formula; space group; system; theory; result
hexagonal molybdenum monophosphide; -; -; r2SCAN+rVV10; "ρλ perpendicular to the c-axis 13.16 10⁻¹⁶ Ω m²; product of resistivity and electron mean free path along the c direction 9.145 10⁻¹⁶ Ω m²"
Zr2PtPdSi2; P-6m2; -; DFT-PBEsol; "ρλ perpendicular to the c-axis 22.08 10⁻¹⁶ Ω m²; product of resistivity and electron mean free path along the c direction 14.90 10⁻¹⁶ Ω m²; ν (Hill average) 0.346; longitudinal wave velocity of the polycrystalline aggregate 4.883 km/s; transverse acoustic velocity vT in polycrystalline form 2.370 km/s; elastic Debye temperature θD 310.6 K"
Pd3Pt; I4/mmm; on the lattice of Rh3Pt; DFT-PBEsol; "ρλ perpendicular to the c-axis 4.047 10⁻¹⁶ Ω m²; product of resistivity and electron mean free path along the c direction 4.349 10⁻¹⁶ Ω m²"
Ta4ON; I-4m2; -; DFT-PBEsol; "ρλ perpendicular to the c-axis 11.72 10⁻¹⁶ Ω m²; product of resistivity and electron mean free path along the c direction 11.71 10⁻¹⁶ Ω m²; ν (Hill average) 0.301; longitudinal wave velocity of the polycrystalline aggregate 5.296 km/s; transverse acoustic velocity vT in polycrystalline form 2.826 km/s; elastic Debye temperature θD 399.9 K"
ZnGa3; I4/mmm; -; DFT-PBEsol; "ρλ perpendicular to the c-axis 5.668 10⁻¹⁶ Ω m²; product of resistivity and electron mean free path along the c direction 6.417 10⁻¹⁶ Ω m²"
Hf2MoPd; P4/mmm; -; DFT-r2SCAN; "ρλ perpendicular to the c-axis 10.50 10⁻¹⁶ Ω m²; product of resistivity and electron mean free path along the c direction 16.73 10⁻¹⁶ Ω m²"
NbTiC2; P4/mmm; -; r2SCAN+D3(BJ)-ATM; "ρλ perpendicular to the c-axis 9.720 10⁻¹⁶ Ω m²; product of resistivity and electron mean free path along the c direction 9.404 10⁻¹⁶ Ω m²"
Ti3Si; I4/mmm; on the lattice of Ti3Ge; DFT-PBEsol; "ρλ perpendicular to the c-axis 11.60 10⁻¹⁶ Ω m²; product of resistivity and electron mean free path along the c direction 15.37 10⁻¹⁶ Ω m²"
PtAu; P6_3/mmc; -; DFT-PBEsol; "ρλ perpendicular to the c-axis 7.342 10⁻¹⁶ Ω m²; product of resistivity and electron mean free path along the c direction 12.31 10⁻¹⁶ Ω m²"
HfGeS2; R-3m; -; DFT-r2SCAN; "ρλ perpendicular to the c-axis 11.76 10⁻¹⁶ Ω m²; product of resistivity and electron mean free path along the c direction 23.17 10⁻¹⁶ Ω m²"
V2W; I4/mmm; -; DFT-r2SCAN; "ρλ perpendicular to the c-axis 4.608 10⁻¹⁶ Ω m²; product of resistivity and electron mean free path along the c direction 6.595 10⁻¹⁶ Ω m²"
Ta3In; P4/mmm; -; DFT-PBEsol; "ρλ perpendicular to the c-axis 14.76 10⁻¹⁶ Ω m²; product of resistivity and electron mean free path along the c direction 25.03 10⁻¹⁶ Ω m²; ν (Hill average) 0.296; longitudinal wave velocity of the polycrystalline aggregate 4.311 km/s; transverse acoustic velocity vT in polycrystalline form 2.322 km/s; elastic Debye temperature θD 292.6 K"